{"formula": "amorphous oxide with a metal composition of In:Ga:Zn = 2:2:1", "case": "28 In atoms, defect-free, melt-quenched sample 5", "xc": "r2SCAN", "remark": "not checked against measurements; a learned potential made the glass", "standard deviation over atoms of the initial-state In 1s shift [eV]": 0.31, "lowest initial-state In 1s binding-energy shift (relative to their mean) [eV]": -0.55, "highest initial-state In 1s binding-energy shift (relative to their mean) [eV]": 0.49}
{"formula": "low-density a-InGaZnO₄ model with ρ = 5.53 g·cm⁻³", "case": "24 In atoms, defect-free, melt-quenched sample 5", "xc": "r2SCAN", "remark": "not checked against measurements; a learned potential made the glass", "standard deviation over atoms of the initial-state In 1s shift [eV]": 0.30, "lowest initial-state In 1s binding-energy shift (relative to their mean) [eV]": -0.39, "highest initial-state In 1s binding-energy shift (relative to their mean) [eV]": 0.78}
{"formula": "amorphous In-Ga-O with In:Ga = 1:1", "case": "36 In atoms, defect-free, melt-quenched sample 2", "xc": "r2SCAN", "remark": "not checked against measurements; a learned potential made the glass", "standard deviation over atoms of the initial-state In 1s shift [eV]": 0.31, "lowest initial-state In 1s binding-energy shift (relative to their mean) [eV]": -0.60, "highest initial-state In 1s binding-energy shift (relative to their mean) [eV]": 0.64}
{"formula": "amorphous In-Ga-Zn oxide (In:Ga:Zn = 3:1:2)", "case": "36 In atoms, defect-free, quenched sample 1", "xc": "r2SCAN", "remark": "not checked against measurements; a learned potential made the glass", "standard deviation over atoms of the initial-state In 1s shift [eV]": 0.30, "lowest initial-state In 1s binding-energy shift (relative to their mean) [eV]": -0.60, "highest initial-state In 1s binding-energy shift (relative to their mean) [eV]": 0.78}
{"formula": "amorphous In-Ga-Zn oxide (In:Ga:Zn = 2:1:1)", "case": "36 In atoms, defect-free, quenched sample 2", "xc": "r2SCAN", "remark": "not checked against measurements; a learned potential made the glass", "standard deviation over atoms of the initial-state In 1s shift [eV]": 0.31, "lowest initial-state In 1s binding-energy shift (relative to their mean) [eV]": -0.59, "highest initial-state In 1s binding-energy shift (relative to their mean) [eV]": 0.67}
{"formula": "amorphous In-Ga-O with In:Ga = 1:2", "case": "24 In atoms, defect-free, melt-quenched sample 2", "xc": "r2SCAN", "remark": "not checked against measurements; a learned potential made the glass", "standard deviation over atoms of the initial-state In 1s shift [eV]": 0.33, "lowest initial-state In 1s binding-energy shift (relative to their mean) [eV]": -0.73, "highest initial-state In 1s binding-energy shift (relative to their mean) [eV]": 0.51}
{"formula": "amorphous In-Zn-O with In:Zn = 1:2", "case": "24 In atoms, defect-free, melt-quenched sample 2", "xc": "r2SCAN", "remark": "not checked against measurements; a learned potential made the glass", "standard deviation over atoms of the initial-state In 1s shift [eV]": 0.24, "lowest initial-state In 1s binding-energy shift (relative to their mean) [eV]": -0.59, "highest initial-state In 1s binding-energy shift (relative to their mean) [eV]": 0.55}